We ran BEEF-vdW on the point defect C$_{\mathrm{i}}^{×}$ in tetragonal Ga$_9$Zr$_2$Y in P4/mmm (24-site supercell) and found that its D(E) averaged from about 0.4 eV below to about 0.4 eV above E$_F$ is 0.377 states/eV per atom. We ran hybrid DFT (HSE06) on the (100) surface plane of tetragonal IrRu$_3$Hf$_4$ in I4/mmm (11.4 Å thick) and found that its E$_{vac}$ − E$_F$ is 4.45 eV. When the point defect Va$_{\mathrm{Pd}}^{×}$ (site 3 of 4) in tetragonal GaPd$_7$Ca$_2$P$_3$ in I-4m2 (relative to the pure elements, supercell of 26 atoms) is calculated with TM (remark: doubtful: it includes the strain energy of another functional's geometry), the ΔE$_f$ is 1.66 eV. When the (100) surface plane of orthorhombic In$_5$PAs$_2$Sb$_2$ in Imm2 (4.4 Å thick) is calculated with HISS+SOC, the ionization potential is 5.62 eV. We ran optB88-vdW on the point defect S$_{\mathrm{Se}}^{×}$ (next to 5 Pb and 1 Sn) in monoclinic SnPb$_5$S$_4$Se$_2$ in Pm (24-site supercell) and found that its calculated largest E$_g$ near the Fermi energy is 0.370 eV and its calculated HOMO-LUMO energy gap ΔE$_{HL}$ is 0.370 eV. We ran vdW-DF2 on the point defect In$_{\mathrm{As}}^{×}$ (5-fold site) in monoclinic In$_3$AsSb$_2$ in Cm (24-site supercell) and found that its D(E) averaged from about 0.4 eV below to about 0.4 eV above E$_F$ is 0.387 states/eV per atom. When the (100) surface plane of tetragonal NiTiMg in P4/nmm (4.5 Å thick) is calculated with DFT (PBEsol), the γ$_{surf}$ is 1.85 J/m^2. We ran r²SCAN+rVV10 on the (110) surface plane of Heusler Fe$_2$TiSi (6.0 Å thick) (remark: doubtful) and found that its γ$_{surf}$ is 3.32 J/m^2. When the (100) surface plane of monoclinic Ag$_3$Au$_2$Mg$_2$ in C2/m (4.4 Å thick) is calculated with MS0, the E$_{vac}$ − E$_F$ is 3.73 eV. We ran PBEsol+SOC on a (001) slab of Pt$_2$Mo (ca. 12 Å thick) and found that its E$_{vac}$ − E$_F$ is 5.48 eV. We ran r²SCAN+SOC on the (100) surface plane of tetragonal Al$_2$Pt$_5$Y in I4/mmm (4.1 Å thick) and found that its E$_{vac}$ − E$_F$ is 4.38 eV. When the point defect W$_{\mathrm{Mo}}$ (next to 2 N) in tetragonal Mo$_3$Ta$_3$CN$_3$ in P4mm (1 in every 12 substituted) is calculated with DFT (PBEsol), the substitution energy E$_{sub}$ is 0.26 eV. When the (110) surface plane of cubic InZnPd$_2$ in Fm-3m (11.1 Å thick) is calculated with r²SCAN-L (remark: doubtful), the D(E) averaged from about 0.2 eV below to about 0.2 eV above E$_F$ is 0.413 states/eV per atom. When the point defect Ru$_{\mathrm{Co}}$ (next to 4 Co and 8 Pt) in tetragonal NiPdPt$_2$Co$_2$ in P4mm (25% Ru doping) is calculated with DFT (PBEsol), the D(E) averaged from about 0.4 eV below to about 0.4 eV above E$_F$ is 1.324 states/eV per atom, the electron spin polarization in an energy window around E$_F$ is -35.97 %, the total magnetization of the cell is 8.197 μ_B and the maximum site-projected spin moment is 1.856 μ_B. We ran SOGGA on monoclinic Bi$_2$Li$_2$SeS in Pm and found that its alloy formation enthalpy from the P21/m parent compounds LiBiS and LiBiSe is -0.214 meV atom⁻¹. When Sn substituting for Ta (14-fold site) in Ta5Al3 in Fmmm (1 in 20) is calculated with MS0, the D(E) averaged from about 0.4 eV below to about 0.4 eV above E$_F$ is 0.463 states/eV per atom. When the point defect Cu$_{\mathrm{Mg}}$ (site 2 of 5) in hexagonal Mg$_{15}$Sb in P-6m2 (1 in every 45 substituted) is calculated with mBEEF (remark: doubtful: it includes the strain energy of another functional's geometry), the substitution energy E$_{sub}$ is 0.08 eV. When rhombohedral Ge$_2$O$_3$ in R-3 is calculated with hybrid DFT (HSE06), the calculated minimum direct band gap is 4.586 eV and the reciprocal of the direction-averaged inverse hole effective mass is 0.640 m0. We ran hybrid DFT (HSE06) on the (110) surface plane of cubic CuRhYLa in F-43m (9.9 Å thick) and found that its E$_{vac}$ − E$_F$ is 2.72 eV. When Pd2AlS3 in Cm is calculated with hybrid DFT (HSE06) (remark: doubtful: it includes the strain energy of another functional's geometry), the formation energy is -0.69 eV per atom. We ran DFT (PBEsol) on monoclinic NbHf$_3$N$_4$ in C2/c and found that its mean atomic volume is 11.1 A^3/atom. We ran DFT-LDA on the (100) surface of Au6Cu3Ga2 in P-1 (9.1 Å film) (remark: doubtful) and found that its D(E) averaged from about 0.2 eV below to about 0.2 eV above E$_F$ is 0.307 states/eV per atom. When the (100) surface plane of orthorhombic Ni$_3$Sr$_2$ in Immm (6.3 Å thick) is calculated with DFT (PBEsol), the E$_{vac}$ − E$_F$ is 2.84 eV. We ran r²SCAN+rVV10 on the (010) surface of CrMnSb2O8 in Cmmm (9.9 Å film) (remark: not the ground state) and found that its maximum site-projected spin moment is 3.472 μ_B.